Computed values

polar orthorhombic (Pca21) ZrO2 with Ge on 6.25% of the cation sites ((111) growth plane, -2% biaxial strain, disorder represented by a single quasi-random Zr30Ge2O64 supercell) was studied in HSE06 on r2SCAN+rVV10 geometries (remark: not checked against measurements), where its theoretical band gap (counting any defect levels) equals 5.44 eV.

HfO2 in the polar orthorhombic Pca2_1 structure doped with Sn at 3.12% of cation sites and containing uncompensated O vacancies at 3.12% of O sites (fully relaxed, single Hf31SnO62 SQS) was studied in HSE (remark: not checked against measurements), where its theoretical band gap (counting any defect levels) equals 2.48 eV.

polar orthorhombic (Pca21) Hf0.5Zr0.5O2 with Ce on 6.25% of the cation sites ((001) film at -2% biaxial strain, one quasi-random Hf15Zr15Ce2O64 cell, uniform polarization reversal through the tetragonal structure) was studied in HSE06 on r2SCAN+rVV10 geometries, where its theoretical band gap (at the transition state) equals 4.22 eV.

HfO2 in the centrosymmetric orthorhombic Pbcn structure with tantalum substituting for 12.5% of the cations and nitrogen for 6.25% of the anions (fully relaxed, single Hf28Ta4O60N4 SQS) was studied in LDA (remark: not checked against measurements), where its theoretical band gap (counting any defect levels) equals 3.62 eV.

ZrO2 (tetragonal, P42/nmc) with [Si] = 12.5% of cation sites and the dopants filling consecutive cation planes normal to the FE-phase a axis one by one (Zr28Si4O64 periodic cell, no epitaxial constraint, relaxed lattice) was studied in HSE (remark: not checked against measurements; the tetragonal cell is distorted, and is tetragonal only on average), where its theoretical band gap (counting any defect levels) equals 5.55 eV.

HfO2:Ce (6.25 cat%) in the monoclinic P21/c phase (Hf30Ce2O64 SQS supercell, one configuration, matched to the polar phase's (111) plane at 0% biaxial strain, own lowest-energy orientation) was studied in HSE06 on r2SCAN+rVV10 geometries (remark: not checked against measurements; the monoclinic phase is strongly distorted), where its theoretical band gap (counting any defect levels) equals 4.16 eV.

Ca and Ta co-doped wurtzite AlN (4.17% and 2.08% of cation sites, respectively) (fully relaxed, single Al45Ca2TaN48 SQS) was studied in HSE (remark: this method missed its lab check), where its theoretical band gap (counting any defect levels) equals 4.08 eV.

ZrO2:(La,Ta) in the polar Pca2₁ phase, on 6.25% and 6.25% of cation sites respectively ((001) growth plane, +2% biaxial strain, disorder represented by a single quasi-random Zr28La2Ta2O64 supercell) was studied in r²SCAN (remark: not checked against measurements), where its theoretical band gap (counting any defect levels) equals 4.20 eV.

Within HSE06 on r2SCAN+rVV10 geometries, HfO2:(Sc,Nb) in the polar Pca2₁ phase, on 3.12% and 3.12% of cation sites respectively (zero stress, one Hf30ScNbO64 SQS supercell, best unconstrained minimum-energy path found for switching 32 f.u.) is found to have a theoretical band gap (at the transition state) of 4.75 eV.

polar orthorhombic (Pca21) ZrO2 with Sr on 6.25% of the cation sites and compensating vacancies on 3.12% of the O sites, with the dopants filling adjacent cation planes in turn, normal to the polar phase's c axis (stress-free, Zr30Sr2O62 cell) was studied in HSE06 on r2SCAN+rVV10 geometries (remark: not checked against measurements), where its theoretical band gap (counting any defect levels) equals 5.14 eV.

wurtzite-structure GaN with 8.33% of its cation sites occupied by Y ((0001) growth plane, +3% biaxial strain, disorder represented by a single quasi-random Ga44Y4N48 supercell) was studied in r²SCAN (remark: the same calculation in HSE06 missed its lab check), where its theoretical band gap (counting any defect levels) equals 1.91 eV.

Within r2SCAN+rVV10, tetragonal (P42/nmc) ZrO2 with Ce on 9.38% of the cation sites (stress-free, one quasi-random Zr29Ce3O64 cell) (remark: not checked against measurements) is found to have a theoretical band gap (counting any defect levels) of 2.65 eV.